Calculated properties

According to rev-vdW-DF2, trigonal Br1 Sb1 Se1 (P3m1) has a ρ of 5.217 g/cc, a mean NN distance of 2.874 angstrom, a unit-cell parameter a of 4.036 angstrom, a unit cell dimension c of 6.333 angstrom and a mean Br-site bond distance (CN = 3) of 3.027 angstrom. When Br1 Sb1 Se1 (Pnma) is measured, the density is 5.57 g/cm³ (298 K, X-ray).